Calculated properties

Task: estimate the DFT-r2SCAN result for a (2 1 0)-oriented surface of BaTe3 [P-421m].
Answer: surface energy 0.34 J/m²

Task: estimate the DFT-r2SCAN result for the (110) surface of OsAl [Pm-3m].
Answer: surface energy 2.65 J/m²